In2GeSnO7 (Cm) by DFT-PBEsol => computed band gap 1.63 eV
Pb4Sn3Se7 (R3m) by DFT (LDA) => computed band gap 0.00 eV
In2AlSb3 (P3m1), +2% [11-20] uniaxial strain, lateral dimensions fixed by PBE0 => computed band gap 1.56 eV
GeO (Cmc21), at 4 GPa by GW (G₀W₀@PBE) => computed band gap 1.99 eV
RuNiAl2 (P4/mmm), -2% biaxial strain in the (001) plane by DFT-PBE => computed band gap 0.00 eV
YVAs2 (P4/mmm), +3% biaxial strain parallel to (001) by rSCAN => computed band gap 0.00 eV
Cs3TlCl6 (Fm-3m) by HSE06@PBE => computed band gap 3.81 eV
HfZrS4, sheet, +3% biaxial strain in its plane by DFT-HSE06 => computed band gap 2.30 eV
zinc-blende AlP (F-43m), under uniaxial strain of +1.5% in the [001] direction by HSE06@PBE => computed band gap 2.24 eV [experiment: unstrained AlP (zincblende, F-43m): band gap 2.45 eV (298 K, indirect)]
In5GaNAs5 (Cm), +1.5% uniaxial strain along [001] by DFT-HSE06 (remark: doubtful: the step to a band edge, which was taken from another method's bands, may not hold here) => computed band gap 0.00 eV
ordered MgSe0.4Te0.6 (R3m) by DFT-HSE06 => computed band gap 2.58 eV
HfTi3O8 (C2/m), +2.4% biaxial strain in the (001) plane by DFT-HSE06 => computed band gap 3.30 eV